Computed values

## PtCuTi (F-43m)
DFT-PBEsol results
lowest optical-branch frequency at the BZ center (negative for an imaginary mode): 130.8 1/cm

## rock-salt AlN, +2.4% shear deformation between [001] and [110]
DFT-PBEsol results
remark: doubtful: differences from other cells or methods may come from unequal k-meshes, smearings or other settings
lowest optical-branch frequency at the BZ center (negative for an imaginary mode): 463.1 1/cm